First-principles data

ordered Co₂NiAl₂.₅In₀.₅ (I4/mmm)
functional: PBEsol+SOC
calculated band gap: 0.00 eV

BiRh₂Ti₂As (P4̄m2)
functional: r²SCAN+D3(BJ)
volume: 18.1 Å³/atom